Q: What does PET-OMat-S (machine-learned potential) give for the (11-20) trigonal ordered In<sub>0.5</sub>Ga<sub>0.25</sub>Al<sub>0.25</sub>P surface (space group P3m1, no. 156) (10.1 Å film)?
A: The surface energy per unit area is 0.54 J m⁻².